Q: What does PBEsol give for Ba2CuInO3S in P4/nmm?
A: The median of the optical transition energies is 5.843 eV.